Simulation summary

DFT (r2SCAN) predicts that a neutral O vacancy (site 1 of 4) in UPb2TeO8 (space group P2_1/c, #14) (24-atom cell, from the pure elements) has a defect formation enthalpy ΔHf of 3.25 eV.
DFT (r2SCAN) gives a neutral Mn vacancy (4-fold site) in FeMn2S4 (space group Cm, #8) (28-atom cell, from the pure elements) (remark: doubtful: it includes the strain energy of another functional's geometry) a defect formation enthalpy ΔHf of 1.63 eV.
DFT (r2SCAN) predicts that a neutral Si vacancy (next to 2 Ge, 1 Si and 1 Sn) in Sn3Ge4Si5 (space group P1, #1) (24-atom cell, from the pure elements) has a defect formation enthalpy ΔHf of 1.94 eV.
DFT (r2SCAN) gives a neutral Pt-on-Rh antisite in Y5Rh2Pt (space group Fmmm) (32-atom cell, from the pure elements) a defect formation enthalpy ΔHf of -0.91 eV.
BEEF-vdW gives a neutral Ca antisite on the Ru site in CaRu2BGe2 (space group P4/mmm, #123) (24-atom cell, from the pure elements) (remark: doubtful: it includes the strain energy of another functional's geometry) a defect formation enthalpy ΔHf of 2.92 eV.
hybrid DFT (HSE06) gives a neutral La vacancy (next to 2 Ge and 4 Se) in La5GeSe4 (space group I4/m, #87) (30-atom cell, from the pure elements) (remark: doubtful: it includes the strain energy of another functional's geometry) a defect formation enthalpy ΔHf of 3.40 eV.
hybrid DFT (HSE06) gives a neutral Sc self-interstitial in ScTi2Al4 (space group I4/mmm, #139) (28-atom cell, from the pure elements) (remark: doubtful: it includes the strain energy of another functional's geometry) a defect formation enthalpy ΔHf of 2.45 eV.
hybrid DFT (HSE06) predicts that a neutral Mo vacancy in MoBr3 (space group Pmmn, #59) (32-atom cell, Br-rich) (remark: doubtful: it includes the strain energy of another functional's geometry) has a defect formation enthalpy ΔHf of 0.21 eV.
hybrid DFT (HSE06) gives a neutral P antisite on the In site (site 2 of 2) in In3AlP2As2 (space group C2, #5) (32-atom cell, from the pure elements) (remark: doubtful: it includes the strain energy of another functional's geometry) a defect formation enthalpy ΔHf of 2.82 eV.
DFT (r2SCAN) predicts that a neutral Fe vacancy in Fe3As (space group Pm-3n, #223) (32-atom cell, Fe-rich) has a defect formation enthalpy ΔHf of 0.65 eV.
DFT-PBEsol gives a neutral Y vacancy in Y2NiAl4Si2 (space group I4/mmm, #139) (36-atom cell, from the pure elements) (remark: doubtful: it relaxed to a cell whose proportions differ from the given one's by over 8%) a defect formation enthalpy ΔHf of 3.18 eV.
DFT-PBEsol gives a neutral Al vacancy in InGa2AlP4 (space group P3m1, #156) (32-atom cell, from the pure elements) (remark: doubtful) a defect formation enthalpy ΔHf of 4.46 eV.